{"compound": "amorphous AlF3", "system": "reaction Al* + 3 F* + Al(CH3)3(g) → Al vacancy + AlF2(CH3)(g) + AlF(CH3)2(g) at a top Al atom (originally bonded to 5 F), 1.39 nm² cell", "method": "ωB97M-V//r2SCAN+rVV10", "remark": "r2SCAN+rVV10 missed its lab check on which materials etch; one site of one small amorphous model", "overall energy of reaction per atom etched [eV]": 3.77}
{"compound": "α-Al2O3(0001) slab with a fluorinated surface holding 10.2 F per nm²", "system": "reaction Al* + 3 F* + 3 SiBr4(g) → Al vacancy + AlBr3(g) + 3 SiFBr3(g) at a top Al atom (originally bonded to 3 F and 3 O), in a rebuilt form of the surface, 1.37 nm² cell", "method": "r2SCAN+rVV10", "remark": "this method missed its lab check on which materials etch; the starting site has a lower form; the surface has many rebuilt forms, and lower ones may exist", "overall energy of reaction per atom etched [eV]": 3.75}